Calculated properties

With r2SCAN, we obtain for RhLa (P63/mmc, no. 194) a theoretical density of 8.07 g/cc, a cohesive energy Ec of 5.21 eV atom⁻¹ and a Fermi-level density of states of 0.244 per eV per atom. With VASP (PBEsol), we obtain for Cu2O, doped with 10^20.7 cm⁻³ Mg, grown at 1100 °C with anion share 0.6 and 10^−2 bar of hydrogen, annealed at 600 °C (remark: hydrogen from H2 or its compound with the anion, whichever gives it the lower chemical potential) a log₁₀ of the free-hole density nh in cm⁻³ of 20.68 and an acceptor energy level of 0.145 eV. With r2SCAN, we obtain for Al2Cu7Ca3 (C2/m, no. 12) (without spin polarization) a calculated E_gap of 0.00 eV. With HSE06 multiphonon and radiative capture in SRH statistics, we obtain for Ca in a 10 nm thick Ga18In18N36 layer a log10 of the Shockley–Read–Hall lifetime of -6.64 s. With r2SCAN-D4, we obtain for Mg MOF-74 with Ni on 1 of six sites and N on its rings a PH3 binding energy of 91.8 kJ mol⁻¹, a theoretical density of 1.00 g/cc, a Di of 11.1 Å and a PLD of 10 Å. With our DFT code (PBEsol), we obtain for Al2O3: α-Al2O3 with 1 C and 1 H added, and 1 Al and 2 O removed, in charge state +2, structure d49d94 a net change in energy since the start of -1.56 eV. With r2SCAN, we obtain for Gd2O2Se3 (Fmm2) a calculated minimum direct energy gap of 1.10 eV. With our DFT code (LDA), we obtain for the Ca–GaP(110) interface an electron barrier height of 1.42 eV, a base-10 logarithm of the density of mid-gap states of 14.06 per eV and cm² and an ideal work of separation of 3.23 J m⁻². With r2SCAN+U, we obtain for NaMoO2 (P-1) a cell volume per atom of 10.6 Å3/atom. Calculations on Cd3O2Cl2 (P21/c) with r2SCAN+rVV10 yield a calculated E_gap of 1.59 eV. Calculations on MoTaAs2S4 (P2/m, no. 10) with r2SCAN yield a theoretical density of 5.51 g/cc, an energy above the convex hull of competing phases of 38 meV/atom, a cohesive energy Ec of 4.67 eV atom⁻¹ and a Fermi-level density of states of 0.27 per eV per atom. With RPBE, we obtain for Au3Pd on Re(0001) at 100 °C an εd of -3.82 eV and a lowest ΔE for place exchange with the second layer of 0.53 eV.